Computed values

Calculations on Gd4CoAl (F-43m, No. 216) with PBE+U yield an a-axis length of 13.50 Å.